DFT results

| Compound | Space group | Functional | Remark | Result |
|---|---|---|---|---|
| PuBaLiO5 | C2/c, No. 15 | r2SCAN | - | VB1–VB2 splitting in the spin channel of the VBM 0.20 eV |
| GaCa5Ge2 | I4/mcm, No. 140 | r2SCAN | - | occupation n_4p per Ge atom 4.0; band center ε_4p − E_F of occupied Ge states -1.67 eV |
| Nb2Co3Ge | P63/mmc | r2SCAN | metallic, and in good metals electrons carry most of the heat | B/G ratio 2.07; v_l 6.06 km s⁻¹; speed of sound (transverse waves) 3.29 km s⁻¹; Debye-averaged speed of sound 3.67 km s⁻¹; Debye temperature 457 K; theoretical minimum κ_L 1.2 W/(m K) |
| Cu3BaNa4F12 | Im-3, No. 204 | r²SCAN+U | - | electric field gradient (EFG) V_zz at sodium nuclei 0.68 ×10²¹ V/m²; asymmetry parameter η of the Na EFG tensor 0.00; magnitude of the Na quadrupole coupling constant 1.71 MHz; highest ν_NQR(Na) 0.854 MHz; electric field gradient (EFG) V_zz at barium nuclei 0.00 ×10²¹ V/m²; electric field gradient (EFG) V_zz at copper nuclei -14.4 ×10²¹ V/m² |
| Bi2InCa2 | P63/mmc, No. 194 | r²SCAN+rVV10 | - | occupation n_5s per In atom 1.4; band center ε_5s − E_F of occupied In states -5.23 eV; occupation n_5p per In atom 2.1; occupation n_6s per Bi atom 1.8; band center ε_6s − E_F of occupied Bi states -10.83 eV; occupation n_6p per Bi atom 4.2 |
| GaCuPtMn | F-43m, No. 216 | r2SCAN | metallic, and in good metals electrons carry most of the heat | B/G ratio 6.04; v_l 4.09 km s⁻¹; speed of sound (transverse waves) 1.51 km s⁻¹; Debye-averaged speed of sound 1.71 km s⁻¹; Debye temperature 211 K; theoretical minimum κ_L 0.68 W/(m K) |
| ZnPt3Ba3 | Cmcm, No. 63 | r2SCAN | - | occupation n_5p per Ba atom 6.0; band center ε_5p − E_F of occupied Ba states -13.96 eV; occupation n_5d per Pt atom 9.4; band center ε_5d − E_F of occupied Pt states -2.94 eV; occupation n_3d per Zn atom 10; band center ε_3d − E_F of occupied Zn states -7.44 eV |
| Al4AuCu3Sr2 | P-4m2, No. 115 | r2SCAN | - | average volume of strontium atoms by Bader partitioning 18.5 Å^3; average volume of copper atoms by Bader partitioning 24.5 Å^3; average volume of gold atoms by Bader partitioning 31.0 Å^3; average volume of aluminum atoms by Bader partitioning 13.9 Å^3 |
| GaInAuCa | Cmc21, No. 36 | r2SCAN | - | B_0 68 GPa |
| Rb2Hg3Cl8 | C2/m | r²SCAN+rVV10 | - | average volume of rubidium atoms by Bader partitioning 27.4 Å^3; average volume of mercury atoms by Bader partitioning 23.1 Å^3; average volume of chlorine atoms by Bader partitioning 32.0 Å^3 |
| Ti4LaSe8 | R-3m, No. 166 | r2SCAN | - | magnetic moment per atom 0.00 μ_B/atom |
| Zr3Cd3AgF20 | P63/m, No. 176 | r2SCAN | - | energy above hull (E_hull) 14 meV atom⁻¹; cohesive energy E_c 4.73 eV/atom; density 4.49 g/cc |
| ScMg2Rh5P2 | P4/mbm | r2SCAN | - | average partial charge on scandium by Bader partitioning 1.55 e; average partial charge on magnesium by Bader partitioning 1.65 e; average partial charge on rhodium by Bader partitioning -0.86 e; average partial charge on phosphorus by Bader partitioning -0.26 e |
| K2LaSbTe4 | P2/m | r²SCAN+rVV10 | - | Sb–Te nearest-neighbor distance 3.11 Å; La–Te nearest-neighbor distance 3.22 Å; K–Te nearest-neighbor distance 3.47 Å |
| Fe4ZrB4 | P42/nmc, No. 137 | r2SCAN | - | occupation n_4d per Zr atom 2.9; band center ε_4d − E_F of occupied Zr states -2.95 eV; occupation n_3d per Fe atom 6.9; band center ε_3d − E_F of occupied Fe states -2.16 eV; occupation n_2p per B atom 2.6; band center ε_2p − E_F of occupied B states -4.42 eV |
| Cu3BaO4 | Cmmm, No. 65 | HSE06 | - | computed band-gap energy 2.69 eV |
| Pb2Fr2Ge2O7 | P-3m1, No. 164 | r2SCAN | - | average partial charge on francium by Bader partitioning 0.88 e; average partial charge on lead by Bader partitioning 1.26 e; average partial charge on germanium by Bader partitioning 2.45 e; average partial charge on oxygen by Bader partitioning -1.31 e |
| PbBF4Br | C2/m, No. 12 | HSE06 | - | computed min. direct gap 4.97 eV; computed band gap including spin-orbit coupling 4.16 eV; computed min. direct gap (incl. SOC) 4.32 eV |
| CsAgRuCl6 | C2 | r²SCAN+rVV10 | - | max. atomic-sphere spin moment m_s 1.24 Bohr magnetons |
| NaIr(SO4)2 | C2/m | r2SCAN | - | magnitude of the S quadrupole coupling constant 5.50 MHz; highest ν_NQR(S) 2.77 MHz |
| Pt2Rh3W3 | Pmmm, No. 47 | r2SCAN | - | optical absorption per unit volume of a small spherical particle in water between 400 and 700 nm 8.4 μm²/μm³; optical absorption per unit volume of a small spherical particle in water between 700 and 1350 nm 2.6 μm²/μm³ |
| Zn5Sc | P6/mmm, No. 191 | r2SCAN | - | volume 15.6 A^3/atom |
| PbAg2LiF8 | P1, No. 1 | r2SCAN | - | Li–F nearest-neighbor distance 1.88 Å; Ag–F nearest-neighbor distance 2.04 Å; Pb–F nearest-neighbor distance 2.12 Å |
| Ni3Pr2Ge5 | Ibam, No. 72 | r2SCAN | - | volume 17.3 A^3/atom |